First-principles data

At the RPBE//rev-vdW-DF2 level, AlBr/Al$_3$Ti(110) (Al-terminated) (remark: the same calculation in rev-vdW-DF2 missed its lab check) shows a chemisorption or physisorption energy (negative if bound) of -1.79 eV and a reaction energy of formation from solid aluminum, gaseous HBr and gaseous H$_2$ of -1.48 eV.
At the r2SCAN+rVV10 with PBEsol's Born charges and ε∞ level, In-doped anatase TiO$_2$ with 2 In substituting for Ti and 1 oxygen vacancy per 12 formula units (lowest-energy configuration in the search, zero-stress geometry, symmetry P1, a ≤ b along the parent anatase axes, single-domain crystal at constant strain, 0 K) (remark: this method missed its lab check) shows a lowest principal value of the static dielectric constant κ of 21.2, an intermediate principal value of the static permittivity tensor of 38.6 and a static dielectric constant κ along the highest-permittivity principal axis of 45.0.
According to r2SCAN+rVV10 on r2SCAN geometries, the recoil ejection of Cl from the surface of initially bare Cu(100), then modified (added Cl: 1.0 per nm²) (kick along the outward normal to the Cl atom, which has 4 Cl-Cu bonds to the surface and is outermost, 1.01 nm² cell at 0 K) (remark: the same calculation in r2SCAN missed its lab check on differences between elements' cohesive energies) has an unrelaxed binding energy of Cl (cost of removal as a neutral atom, all atoms fixed) of 3.78 eV.
According to transition-state theory on optB88-vdW//r2SCAN+rVV10, (dimethylamino)trimethylsilane adsorbed on amorphous TiO2 with 4.1 OH per nm² (1.46 nm² cell, gas at 10 Pa) (remark: not checked against measurements; one patch of a glass that a learned potential made) has a log10 of the equilibrium fractional coverage by the intact molecule at 250 °C, ignoring reactions of -3.9.
According to r2SCAN ΔSCF on r2SCAN+rVV10 geometries, a surface Ni atom (bonded to H and 4 Si, and to Si of the adsorbate; 0.1 Å above the adsorbate-free surface's top heavy atom) beside reacted SiH3Cl (split into SiH3 (on Ni and Si) and Cl (on Si)) on bare NiSi(010), in the setting Pnma, whose b is the shortest axis (coverage 0.89 per nm²) (remark: its lab check passed, but had no case like this; the thin slab distorts; the surface is metastable, as it has a lower form; other products may be lower) has a ΔBE(Ni 2p3/2) vs. the substrate peak of -0.47 eV, an initial-state contribution to the substrate-referenced nickel 2p3/2 binding-energy shift of -0.46 eV and a final-state term of ΔE$_B$(Ni 2p3/2) relative to the substrate peak of -0.01 eV.
At the PBEsol ΔSCF on HSE06 geometries level, a Si atom (bonded to 3 O at 1.61 to 1.64 Å and 1 N at 1.73 Å; 0.8 Å into the amorphous SiO2 from the interface) in a stack of SiO$_2$-on-Si$_3$N$_4$ structure (model no. 2) (remark: atoms' shifts narrowly missed their lab check; one small model of the interface; the frozen core made Si's shifts 12% too large in test molecules; includes this model's interface dipole) shows a Si 2p core-level shift with respect to the mean binding energy in the a-Si$_3$N$_4$ interior of 1.22 eV, an initial-state contribution to the Si 2p core-level shift relative to the mean line inside the amorphous Si$_3$N$_4$ of 0.64 eV and a final-state (relaxation) component of the Si 2p chemical shift referenced to the mean peak position inside the amorphous Si$_3$N$_4$ of 0.58 eV.
According to HSE06 (relaxed in HSE06), V_OH defect (one H inside an O vacancy) in a-In-Ga-Zn-O with In:Ga:Zn = 1:2:1 (averaged over sites) (remark: a learned potential made the glass; not checked against measurements; leaves out levels buried in the valence band, so may be too shallow; some of its traps are shallow in r2SCAN, and may ionise in a larger cell) has a filled KS defect level referenced to the conduction-band minimum, charge -1 of -1.20 eV.
According to PBEsol on r2SCAN+rVV10 geometries, anatase TiO2 with 1 Zn for Ti and 1 interstitial Zn in 8 formula units (lowest arrangement found, stress-free, space group P1, the ideal anatase cell's axes a ≤ b) (remark: not checked against measurements) has an a-axis Born effective charge averaged over the O atoms of -3.00 e, an average Born dynamical charge of O along b of -2.86 e and an average Born effective charge of O along the c axis of -2.70 e.
According to RPBE//r2SCAN+rVV10, the etch step *NbO + *Cl → NbOCl(g) (the Nb is an adatom, and takes Cl from the terrace) on Nb(110) bearing 4.9 terrace Cl per nm² (in-plane supercell area: 1.23 nm2) (remark: not checked against measurements; its electronic state is in doubt; the saddle may be that of another motion) has an activation energy of 0.32 eV and a transition-state energy relative to the adsorbed products of 0.40 eV.
At the r2SCAN+rVV10//rev-vdW-DF2 level, Cp adsorbed on Si-terminated IrSi(011) (axes b < a < c) (remark: the same calculation in rev-vdW-DF2 missed its lab check) shows an energy of formation from CH$_4$(g) and H$_2$(g) of 5.38 eV.
At the HSE06-D3//r2SCAN+rVV10 level, MoO$_2$Cl$_2$ adsorbate on a hydroxylated monoclinic ZrO$_2$($\bar{1}$11) surface with a bridging OH coverage of 4.5 per nm² (0.75 intact molecules per nm²) (remark: not checked against measurements; a bond of the surface opens) shows an E$_{slab}$+ads − E$_{slab}$ − E$_{ads}$,free of -2.87 eV.
According to r2SCAN ΔSCF on r2SCAN+rVV10 geometries, a surface Ti atom (bonded to 8 Si, and to Cl and Ta of the adsorbate; level with the adsorbate-free surface's top heavy atom; one of 2 alike) beside intact adsorbed TaCl5 on bare C54-TiSi2(001) (coverage 0.64 per nm²) (remark: its lab check passed, but had no case like this; the thin slab distorts; the surface is metastable, as it has a lower form; at best metastable, as a reacted form is lower) has a ΔBE(Ti 2p3/2) vs. the substrate peak of 0.62 eV, an initial-state contribution to the substrate-referenced titanium 2p3/2 binding-energy shift of 0.88 eV and a final-state term of ΔE$_B$(Ti 2p3/2) relative to the substrate peak of -0.26 eV.
According to transition-state theory on r2SCAN+rVV10, the reaction O-H* + MoCl5 → O-MoCl4* + HCl at a full inhibitor layer of butanethiol (bound by BuSH + OH* → C4H9S* + H2O; 4.1 per nm²), less one molecule per cell, on amorphous MoO3 with 4.1 OH per nm² (a model of molybdenum's native oxide) (1.46 nm² cell, gas at 10 Pa) (remark: not checked against measurements; from a constrained structure, not a true saddle; one patch of a glass that a learned potential made; the products lie above the transition state; with estimated vibrations) has a log10(net TOF / s⁻¹) at 250 °C, without competing reactions of 3.2, a log10(net TOF / s⁻¹) at 400 °C, without competing reactions of 2.4 and a log10(net TOF / s⁻¹) at 550 °C, without competing reactions of 1.9.
According to PBEsol, B-doped wurtzite AlN with B on 4.17% of cation sites ((0001) thin film under +3% biaxial strain, one quasirandom Al$_{46}$B$_2$N$_{48}$ supercell) (remark: not checked against measurements) has a √(C$_{33}$^D/ρ) of 10.19 km/s.
At the r2SCAN+rVV10//rev-vdW-DF2 level, MoOF2 adsorbed on Mo(111) (remark: the same calculation in rev-vdW-DF2 missed its lab check on binding energies) shows a Gibbs free energy change on adsorption (harmonic) at 200 °C and 10 Pa of -4.92 eV, a Gibbs free energy change on adsorption (harmonic) at 300 °C and 10 Pa of -4.62 eV and a Gibbs free energy change on adsorption (harmonic) at 400 °C and 10 Pa of -4.32 eV.
At the r2SCAN+rVV10 level, the band of the symmetric Mo-O stretch of O bonded to Mo (one mode per cell) at the reacting site after the step Si-H* + MoO2Cl2 → Si-MoO2Cl* + HCl on 4H-SiC(0001), with one H on each top Si atom (1.0 nm² cell) (remark: not checked against measurements; the product may have lower forms) shows an IR band intensity per simulation cell (electric field along the surface normal) of 6.3 km/mol.